With r2SCAN+U, we obtain for orthorhombic WMoO4 (space group Cmmm) a lowest optical phonon frequency of 84 1/cm. Calculations on Ag5Au4Sn (space group P-1) with r2SCAN with the coupling to phonons yield an electronic specific heat coefficient γ calculated with r2SCAN of 8.64 mJ/(mol K²).